Simulation summary

The (11-20) surface plane of zinc germanium diarsenide (ZnGeAs2) in R3m, rhombohedral (6.0 Å film) was studied in PET-MAD-S 1.6 (machine-learned potential), where its surface energy equals 0.68 J/m2.
The (1 1 1) surface plane of aluminium (Al) in Fm-3m, cubic (20.9 Å film) was studied in DFT (PBE), where its surface energy equals 0.86 J/m2. In experiments on Al (Fm-3m), the mean surface energy is 0.98 J/m² (solid-vapor surface).
The (010) surface of GeSiO4 in Cmmm (15.3 Å film) was studied in PBE+D3(BJ) (remark: doubtful: it includes the strain energy of another functional's geometry), where its surface energy equals 1.37 J/m2.
Within PET-OMat-S (machine-learned potential), the (10-10) surface of breithauptite (NiSb) in P63/mmc (10.3 Å film) is found to have a surface energy of 0.89 J/m2.
the NiAs-type SnAu(11-20) surface (8.7 Å film) was studied in DFT (PBEsol), where its surface energy equals 0.78 J/m2.
The (110) surface of In2Si2O7 in C2/m (15.7 Å film) was studied in DFT (PBE), where its surface energy equals 0.78 J/m2.
the CdHf2(0 0 1) surface in I4/mmm, tetragonal (13.7 Å film) was studied in DFT-LDA (remark: doubtful: it includes the strain energy of another functional's geometry), where its surface energy equals 2.73 J/m2.
Within MS2, the (110) surface of IrRh in Pmmm (8.9 Å film) (remark: doubtful: it includes the strain energy of another functional's geometry) is found to have a surface energy of 2.69 J/m2.
The (1 0 0) surface plane of trisodium orthovanadate (Na3VO4) in I-42m, tetragonal (5.0 Å film) was studied in DFT (PBEsol), where its surface energy equals 0.69 J/m2.
the ordered Ga0.6Al0.4Sb(1 0 0) surface in Imm2, orthorhombic (8.7 Å film) was studied in DFT (PBEsol), where its surface energy equals 0.60 J/m2.
Within DFT (PBEsol), the (001) surface of LaMnSi2 in Cmcm (8.0 Å film) is found to have a surface energy of 1.57 J/m2.
Within CHGNet 0.3.0 (machine-learned potential), the rutile-type cobaltous fluoride(1 0 0) surface (9.2 Å film) is found to have a surface energy of 0.39 J/m2.
the Sn4CuAu3(10-10) surface in P-3m1, trigonal (11.1 Å film) was studied in MACE-MPA-0 (machine-learned potential), where its surface energy equals 0.51 J/m2.
Within MACE-MPA-0 (machine-learned potential), the rutile osmium(IV) oxide(1 0 0) surface (8.9 Å film) is found to have a surface energy of 1.74 J/m2.
Within DFT (PBE), the (100) surface of MoGeSi in Cmmm (9.3 Å film) is found to have a surface energy of 1.84 J/m2.
the NbZrC2(10-10) surface in R-3m, rhombohedral (5.6 Å film) was studied in DFT (PBEsol), where its surface energy equals 3.73 J/m2.
Within DFT (PBE), the V2Nb4C3(1 1 0) surface in C2/m, monoclinic (12.0 Å film) is found to have a surface energy of 2.99 J/m2.
Within vdW-DF2, the rutile vanadium(IV) oxide(0 0 1) surface in P42/mnm, tetragonal (5.7 Å film) (remark: doubtful: it includes the strain energy of another functional's geometry) is found to have a surface energy of 1.02 J/m2.
Within DFT (PBE), the (100) surface of CoNiGeSi in P21 (4.6 Å film) is found to have a surface energy of 1.10 J/m2.
Within MACE-MPA-0 (machine-learned potential), the Ga2CO(11-20) surface in P3m1, trigonal (9.9 Å film) is found to have a surface energy of 0.73 J/m2.
Within PBE+rVV10L, the (0 0 1) surface plane of ruthenium(IV) sulfide (RuS2) in Pnnm, orthorhombic (19.8 Å film) (remark: doubtful: it includes the strain energy of another functional's geometry) is found to have a surface energy of 1.72 J/m2.
Within DFT-LDA, the β-stannous telluride(0 0 1) surface (12.6 Å film) (remark: doubtful: it includes the strain energy of another functional's geometry) is found to have a surface energy of 0.29 J/m2.
Within WC, the (111) surface of L12 PtNi3 in Pm-3m (8.4 Å film) (remark: doubtful: it includes the strain energy of another functional's geometry) is found to have a surface energy of 2.10 J/m2.
Within PW91, the 4H-metallic silver(0001) surface (7.2 Å film) (remark: doubtful: it includes the strain energy of another functional's geometry) is found to have a surface energy of 0.72 J/m2. Experimentally, Ag (Fm-3m) has a mean surface energy of 1.14 J/m² (crystal-vapour).